Calculated properties

| compound | symmetry | system | method | remark | Q_eff (Re vacancy, ∥ c, 300 °C), formation plus migration [eV] |
|---|---|---|---|---|---|
| Al6Re | Cmcm | 0.2 at.% excess Al | PBEsol + dilute-defect thermodynamics | the same calculation in r2SCAN missed its lab check on diffusion in compounds; a lower path may exist; may not be converged with the cell's size | 4.33 |